We ran r2SCAN+rVV10 on Ca2HgN2 (space group I4/mmm, No. 139) and found that its crystal density is 6.07 g/cm3, its energy relative to competing phases is 38 meV/atom, its cohesive energy is 3.68 eV/atom and its electronic density of states at the Fermi level N(EF) is 0.07 per eV per atom. We ran r²SCAN on SrCdZnF6 (space group Cmcm) and found that its crystal density is 5.05 g/cm3, its energy relative to competing phases is 51 meV/atom and its cohesive energy is 4.13 eV/atom.